compound & system & theory & remark & Hf 4f binding energy relative to gas-phase HfF4 (solid referenced to the Fermi level, gas to the vacuum level) [eV] \\
\hline
TiN(001)–amorphous HfO2–TiN(001) junction & Hf atom (bonded to 6 O at 2.01 to 2.78 Å, 1 F at 2.14 Å and 1 N at 2.73 Å; bonded to the added F; 2.8 Å into the amorphous HfO2 from the electrode's outer plane) at F on O's site (2.0 Å into the amorphous HfO2 from the electrode's outer plane) in a stack & LAK ΔSCF on r2SCAN geometries & atoms' shifts narrowly missed their lab check; one small model of the interface; the stack has a lower, rebuilt form; a final state screened by an electron from the metal, up to 1 eV under the poorly screened one; the oxide's binding energies are probably too high & -7.51 \\